Simulation summary

trigonal Cs3Sc(PO4)2 (space group P-3m1) was studied in G₀W₀@r²SCAN (with r²SCAN's spin-orbit coupling added), where its calculated Eg^dir (G0W0+SOC) equals 7.74 eV and its calculated G₀W₀+SOC gap difference Eg(direct) − Eg(fundamental) equals 0.12 eV.
Within G₀W₀@r²SCAN (with r²SCAN's spin-orbit coupling added), tetragonal ordered Mg0.5Zn0.5Te (space group I-42d) is found to have a calculated Eg^dir (G0W0+SOC) of 2.99 eV and a calculated G₀W₀+SOC gap difference Eg(direct) − Eg(fundamental) of 0.00 eV.
LuB3O6 (space group R3c) was studied in G₀W₀@r²SCAN (with r²SCAN's spin-orbit coupling added), where its calculated Eg^dir (G0W0+SOC) equals 8.17 eV and its calculated G₀W₀+SOC gap difference Eg(direct) − Eg(fundamental) equals 0.16 eV.
triclinic TlNbI3Br2Cl (space group P1) was studied in G₀W₀@r²SCAN (with r²SCAN's spin-orbit coupling added), where its calculated Eg^dir (G0W0+SOC) equals 1.66 eV and its calculated G₀W₀+SOC gap difference Eg(direct) − Eg(fundamental) equals 0.02 eV.
hexagonal Mg2InSbTe2 (space group P63mc) was studied in G₀W₀@r²SCAN (with r²SCAN's spin-orbit coupling added), where its calculated Eg^dir (G0W0+SOC) equals 1.38 eV and its calculated G₀W₀+SOC gap difference Eg(direct) − Eg(fundamental) equals 0.00 eV.
orthorhombic boron nitride (space group Imm2) was studied in G₀W₀@r²SCAN, where its calculated Eg^dir (G0W0+SOC) equals 4.02 eV and its calculated G₀W₀+SOC gap difference Eg(direct) − Eg(fundamental) equals 0.01 eV.
alpha-strontium metatantalate was studied in G₀W₀@r²SCAN (with r²SCAN's spin-orbit coupling added), where its calculated Eg^dir (G0W0+SOC) equals 5.26 eV and its calculated G₀W₀+SOC gap difference Eg(direct) − Eg(fundamental) equals 0.00 eV.
trigonal Cs2Sc(HPO3)2F (space group P-3m1) was studied in G₀W₀@r²SCAN (with r²SCAN's spin-orbit coupling added), where its calculated Eg^dir (G0W0+SOC) equals 8.54 eV and its calculated G₀W₀+SOC gap difference Eg(direct) − Eg(fundamental) equals 0.00 eV.
Within G₀W₀@r²SCAN (with r²SCAN's spin-orbit coupling added), Cs2Bi2V2WO12 (space group C2/c) is found to have a calculated Eg^dir (G0W0+SOC) of 4.80 eV and a calculated G₀W₀+SOC gap difference Eg(direct) − Eg(fundamental) of 0.00 eV.
triclinic Ba2SrAu2Al2O5 (space group P1) was studied in G₀W₀@r²SCAN (with r²SCAN's spin-orbit coupling added), where its calculated Eg^dir (G0W0+SOC) equals 0.74 eV and its calculated G₀W₀+SOC gap difference Eg(direct) − Eg(fundamental) equals 0.11 eV.
Within G₀W₀@r²SCAN (with r²SCAN's spin-orbit coupling added), PbRe2O8 (space group P-3) is found to have a calculated Eg^dir (G0W0+SOC) of 6.05 eV and a calculated G₀W₀+SOC gap difference Eg(direct) − Eg(fundamental) of 0.11 eV.
hexagonal InGa2N3 (space group P61) was studied in G₀W₀@r²SCAN (with r²SCAN's spin-orbit coupling added), where its calculated Eg^dir (G0W0+SOC) equals 2.18 eV and its calculated G₀W₀+SOC gap difference Eg(direct) − Eg(fundamental) equals 0.00 eV.
orthorhombic Ca2SiTeO7 (space group Imma) was studied in G₀W₀@r²SCAN (with r²SCAN's spin-orbit coupling added), where its calculated Eg^dir (G0W0+SOC) equals 5.47 eV and its calculated G₀W₀+SOC gap difference Eg(direct) − Eg(fundamental) equals 0.41 eV.
Within G₀W₀@r²SCAN (with r²SCAN's spin-orbit coupling added), monoclinic HfNbONS2 (space group P21) is found to have a calculated Eg^dir (G0W0+SOC) of 2.55 eV and a calculated G₀W₀+SOC gap difference Eg(direct) − Eg(fundamental) of 0.24 eV.
Within G₀W₀@r²SCAN (with r²SCAN's spin-orbit coupling added), hexagonal ordered Mg0.5Zn0.5O (space group P-6m2) is found to have a calculated Eg^dir (G0W0+SOC) of 4.44 eV and a calculated G₀W₀+SOC gap difference Eg(direct) − Eg(fundamental) of 0.77 eV.